| Crystal | Symmetry | Case | Theory | Remark | net spin magnetisation per cell [μ_B] | Largest on-site spin moment [μ_B] |
|---|---|---|---|---|---|---|
| Hf5SiN8 | F-43m | neutral Hf vacancy (4-fold site), 28-atom cell | GGA-PBE | doubtful: the moment doesn't fit the electron count, so bands are partly filled on this k-mesh | 2.296 | 0.318 |